1. inverse spinel zinc orthostannate in Imma, (101) face, a half layer of Zn termination above Zn and 4 O, from the bulk band edges: HSE06 ionization potential (IP) 5.96 eV [experiment: Zn2SnO4 (Fd-3m): ionisation energy = 7.94 eV]
2. aluminum phosphate-31, (02-21) face, a half layer of O termination above O, a half layer of O and O, from the bulk band edges: r2SCAN ionization potential (IP) 9.49 eV
3. BaCaAg2As2 in P-3m1, (10-11) surface, ending in half a plane of Ca over Ag, from the bulk band edges: r²SCAN+rVV10 ionization potential (IP) 2.54 eV
4. InBiS in C2/m, (100) face, S termination above Bi, from the bulk band edges: r²SCAN+rVV10 ionization potential (IP) 4.87 eV
5. CsSr2Nb3O10 in P4/mmm, (101) surface, ending in half a plane of O over O and Sr, from the bulk band edges: HSE06 ionization potential (IP) 6.67 eV
6. BaLaBi2S6 in P21/c, (010) surface, ending in BaS over BaS, from the bulk band edges: r²SCAN+rVV10 ionization potential (IP) 4.05 eV
7. Al2GaCu3Se6 in C2, (001) face, CuAlSe2 termination above CuGaSe2, CuAlSe2 and CuAlSe2, from the bulk band edges: r2SCAN ionization potential (IP) 5.23 eV
8. scheelite zirconium germanate, (101) face, ZrO termination above O, from the bulk band edges: HSE06 ionization potential (IP) 7.55 eV
9. Zn2MgO3 in Cc, (13-3) face, Zn2MgO3 termination above Zn2MgO3, from the bulk band edges: r2SCAN ionization potential (IP) 5.98 eV
10. half-Heusler SnCoTa, (311) face, a half layer of Sn termination above Co, from the bulk band edges: HSE06 ionization potential (IP) 5.38 eV
11. Ti3HfBa4O12 in I4mm, (110) face, a half layer of O termination above Ba2HfTiO2, from the bulk band edges: HSE06 ionization potential (IP) 6.90 eV
12. CaBiO2F in P21/m, (001) surface, ending in Bi over O, from the bulk band edges: r2SCAN ionization potential (IP) 4.72 eV